With TASK, we obtain for an interstitial H defect in the near-interface region of an amorphous HfO₂/monolayer WSe₂ stack (5.6 Å inside a-HfO₂ from interface 2, coordinated by 1 O (q = +1) or 3 Hf (q = -1)) (remark: one site in one model; the same calculation in HSE06 missed its lab check) a +1/-1 transition energy above the valence-band top of single-layer WSe₂ of 1.49 eV.
Calculations on an O vacancy near the interface of amorphous Al2O3 on monolayer WSe2 (2.1 Å into the amorphous Al2O3 from interface 1, at a site bonded to 3 Al) with HSE06+D3(BJ) (remark: one site in one model; not converged with the cell's size; a lower structure may be missing; this method missed its lab check) yield a +2/0 transition energy above the valence-band top of single-layer WSe₂ of 1.68 eV, an E_CBM(monolayer WSe₂) − ε(+2/0) of 0.07 eV, an E(+2/0) − EV, with EV of amorphous Al₂O₃ of 4.06 eV and a trap level (+2/0) below EC of a-Al₂O₃ of 1.38 eV.